First-principles data

r2SCAN+rVV10//rev-vdW-DF2 run on NH3 adsorbate on Ir(111) predosed with 1.9 hfac per square nanometre, 1.61 nm² cell, hfac: hexafluoroacetylacetonate (remark: the same calculation in rev-vdW-DF2 missed its lab check on clean surfaces) finished: adsorption energy (negative values indicate binding) = -1.71 eV